We ran PBEsol on Ru4Ta (I4/m) and found that its volume is 14.2 Å³/atom.

When Nb2RuCu3 (P63/mmc) is calculated with r2SCAN, the bulk modulus is 202 GPa.

We ran PBEsol on LaY2B6 (R-3m) (+1% biaxial strain in the (0001) plane) and found that its calculated band gap is 0.00 eV.

We ran PBEsol on Co2Pt2NiAl (C2/m) and found that its shortest distance from Al to its first shell of neighbours is 2.539 Å and its longest distance from Al to its first shell of neighbours is 2.648 Å.

We ran r2SCAN-L on IrNiSr (Imma) (-1.6% uniaxial strain along [100]) and found that its density of states within about 0.2 eV of the Fermi level is 0.685 states/eV per atom.

We ran PBEsol on Cd2SnSeTe2 (Immm) and found that its density of states within about 0.2 eV of the Fermi level is 0.263 states/eV per atom.

When C20H18 (C2) is calculated with B1WC, the calculated band gap is 4.01 eV.

When CoCu5 (P2/m) is calculated with PBEsol, the volume is 11.1 Å³/atom.